DFT results

PBEsol predicts that the (10-10) face of Hf3Pd2In3 intermetallic (space group P-62m, hexagonal) (6.4 Å film) has a work function of 4.15 eV.
r2SCAN predicts that the (11-20) surface of Ru5Ni2 (space group R-3m) (4.0 Å film) has a surface energy of 2.76 J/m2.
BLYP+D3(BJ) predicts that ZnCaSbH(11-20) (space group R3m, rhombohedral) (4.3 Å film) has an electron affinity of 2.18 eV.
LDA gives neutral Bi(i) in nickel bismuth oxide NiBi2O6 (space group Pnnm, orthorhombic) (36-atom cell, from the pure elements) (remark: doubtful: it includes the strain energy of another functional's geometry) a formation energy of -2.56 eV.
HSE06 gives the (0001) face of AgCu8 intermetallic (space group R-3, rhombohedral) (6.3 Å film) (remark: doubtful) a work function of 4.58 eV.
PBEsol predicts that the strontium magnesium antimonide Sr2MgSb2 (space group Cmc2_1, orthorhombic) has a bulk modulus of 33 GPa.
r2SCAN gives the (001) face of yttrium copper sulfide YCuS2 (space group P2_12_12_1, orthorhombic) (18.5 Å film) a mean distance to the nearest neighbour of 2.400 Å, a distance between the film's outermost nuclei of 18.39 Å and a shortest distance between two atoms of 2.188 Å.
LDA predicts that the (010) face of lanthanum aluminum silicide La2AlSi (space group Pmc2_1, orthorhombic) (12.1 Å film) (remark: doubtful: it includes the strain energy of another functional's geometry) has a surface energy of 1.22 J/m2.
r2SCAN gives a neutral Sb-on-Nb antisite (11-fold site) in Nb5Ge2Sb (space group I4/mcm) (32-atom cell) a density of states within about 0.4 eV of the Fermi level of 0.521 states/eV per atom.
HISS gives ordered Mg0.5Cd0.5O (space group Pmmn, orthorhombic) a calculated smallest direct gap of 4.217 eV.
r2SCAN gives ZrCoSi (space group P21/m) a lattice constant a of 6.339 Å, a lattice constant b of 3.832 Å, a lattice constant c of 10.86 Å, a density of 6.735 g/cm³, a mean distance to the nearest neighbour of 2.464 Å and a β of the conventional cell of 91.06 °.
MACE-MPA-0 (machine-learned potential) gives LaIrAuGa2 intermetallic (space group P4/nmm, tetragonal) an elastic constant C44 of 18.03 GPa, a Poisson's ratio (Hill average) of 0.423, a longitudinal speed of sound in a polycrystal of 3.220 km/s, a transverse speed of sound in a polycrystal of 1.175 km/s and an elastic Debye temperature of 145.2 K.
PET-OMat-S (machine-learned potential) predicts that Sr2Mg3CdSb2Bi2 (space group Cm, monoclinic) has a formation energy of -0.60 eV/atom.
HSE06 gives Ge(S) (site 1 of 2) in tantalum sulfide TaS2 (space group R-3m, rhombohedral) (6.25% Ge) a density of states within about 0.4 eV of the Fermi level of 0.362 states/eV per atom.
r2SCAN gives neutral Ar(i) in Ca6AuAg intermetallic (space group I4/mmm, tetragonal) (32-atom cell, from the pure elements) a formation energy of 2.42 eV.
optB86b-vdW gives the (110) surface of HfZr3Au2 (space group P4mm) (9.2 Å film) a density of states within about 0.2 eV of the Fermi level of 1.430 states/eV per atom.